Y2Au2Bi (space group P4/mbm), (100) surface plane, 3.9 Å film by optB88-vdW (remark: doubtful: it includes the strain energy of another functional's geometry) → E_surf 1.03 J/m^2
V4ZnGeC2 (space group P-6m2), (11-20) surface, 4.4 Å film by PET-OMAD-S (machine-learned potential) → E_surf 2.67 J/m^2
Pb3Sn2SeTe4 (space group Imm2), (100) surface plane, 4.5 Å film by r2SCAN+rVV10 → E_surf 0.32 J/m^2
Zr2TiAu (space group P4/mmm), (110) surface plane, 4.4 Å film by r2SCAN+SOC (remark: doubtful: it includes the strain energy of another functional's geometry) → E_surf 1.59 J/m^2